DFT results

OH-terminated m-ZrO$_{2}$(-111) (4.5 bridging OH nm⁻²), O atom (bonded to C, and to Zr of the surface) of intact adsorbed tricarbonyl(1,3-cyclohexadiene)ruthenium, θ = 0.75 nm⁻²
functional: r2SCAN ΔSCF on r2SCAN+rVV10 geometries
remark: its lab check passed, but had no case like this
binding energy E$_{b}$ of the oxygen 1s level with respect to the vacuum level of the surface without adsorbates (calibrated to one measured line): 538.67 eV
O 1s CLS relative to the substrate component: 4.01 eV
O 1s CLS in the initial-state approximation, relative to the substrate peak: 3.21 eV
final-state contribution to the O 1s core-level shift relative to the substrate peak: 0.80 eV

hydroxylated monoclinic HfO2(001), with 7.6 bridging OH per nm², O atom (bonded to H and C, and to Hf of the surface; donating an H bond to O) of intact adsorbed iPrOH, coverage 0.95 per nm²
functional: r2SCAN ΔSCF on r2SCAN+rVV10 geometries
remark: its lab check passed, but had no case like this
binding energy E$_{b}$ of the oxygen 1s level with respect to the vacuum level of the surface without adsorbates (calibrated to one measured line): 538.34 eV
O 1s CLS relative to the substrate component: 3.04 eV
O 1s CLS in the initial-state approximation, relative to the substrate peak: 1.78 eV
final-state contribution to the O 1s core-level shift relative to the substrate peak: 1.26 eV

OH-terminated α-cristobalite SiO$_{2}$(101) bearing 4.9 single Si–OH groups per square nanometer, surface O atom (bonded to Si, and to Si of the adsorbate; 0.1 Å above the adsorbate-free surface's top heavy atom) beside the adsorbed product of the step O-SiHCl2* + NH3 → O-SiHCl(NH2)* + HCl (earlier: SiHCl3 binds at O-H and loses Cl as HCl), θ = 0.61 nm⁻²
functional: PBEsol ΔSCF on r2SCAN+rVV10 geometries
remark: its lab check passed, but had no case like this; the product may have lower forms
binding energy E$_{b}$ of the oxygen 1s level with respect to the vacuum level of the surface without adsorbates (calibrated to one measured line): 538.25 eV
O 1s CLS relative to the substrate component: 0.31 eV

bare Ru(0001), O atom (bonded to C; one of 3 alike) of intact adsorbed Cr(CO)6, coverage 0.99 per nm²
functional: PBEsol ΔSCF on r2SCAN+rVV10 geometries
remark: its lab check passed, but had no case like this; at best metastable, as a reacted form is lower; a charge-transfer final state, so the main line may lie higher
E$_{B}$(O 1s) (E$_{F}$ = 0, calibrated to one experimental line): 532.78 eV

clean wurtzite ZnO(10-10), surface O atom (bonded to 4 Zn; 0.1 Å below the adsorbate-free surface's top heavy atom) beside reacted NF3 (split into FN (on O) and 2 × F (on Zn)), θ = 0.75 nm⁻²
functional: r2SCAN ΔSCF on r2SCAN+rVV10 geometries
remark: its lab check passed, but had no case like this; other products may be lower
binding energy E$_{b}$ of the oxygen 1s level with respect to the vacuum level of the surface without adsorbates (calibrated to one measured line): 535.05 eV
O 1s CLS relative to the substrate component: -0.41 eV
O 1s CLS in the initial-state approximation, relative to the substrate peak: -0.56 eV
final-state contribution to the O 1s core-level shift relative to the substrate peak: 0.15 eV

bare (0001)-oriented β-Si$_{3}$N$_{4}$ surface, O atom (bonded to H and C, and to Si of the surface; donating an H bond to O) of intact adsorbed hexafluoroacetylacetone (enol), θ = 0.67 nm⁻²
functional: PBEsol ΔSCF on r2SCAN+rVV10 geometries
remark: its lab check passed, but had no case like this; the surface is metastable, as it has a lower form; at best metastable, as a reacted form is lower
binding energy E$_{b}$ of the oxygen 1s level with respect to the vacuum level of the surface without adsorbates (calibrated to one measured line): 540.00 eV

amorphous Ta2O5 with 4.7 OH per nm², surface O atom (bonded to 2 Ta; 1.9 Å below the adsorbate-free surface's top heavy atom) beside the adsorbed product of the step O-H* + TaCl5 → O-TaCl4* + HCl, coverage 0.79 per nm²
functional: PBEsol ΔSCF on r2SCAN+rVV10 geometries
remark: its lab check passed, but had no case like this; one small patch, and a learned potential made the glass; the surface is metastable, as it has a lower form; the product may have lower forms
binding energy E$_{b}$ of the oxygen 1s level with respect to the vacuum level of the surface without adsorbates (calibrated to one measured line): 534.75 eV
O 1s CLS relative to the substrate component: -0.59 eV

hydroxylated α-Al2O3(0001), with 15.3 bridging OH per nm², O atom (in C5CrO5; bonded to C; 2.7 Å above the adsorbate-free surface's top heavy atom; one of 4 alike) of the adsorbed product of the step Cr(CO)6 → Cr(CO)5* + CO, coverage 0.73 per nm²
functional: PBEsol ΔSCF on r2SCAN+rVV10 geometries
remark: its lab check passed, but had no case like this; the product may have lower forms
binding energy E$_{b}$ of the oxygen 1s level with respect to the vacuum level of the surface without adsorbates (calibrated to one measured line): 537.76 eV
O 1s CLS relative to the substrate component: 3.42 eV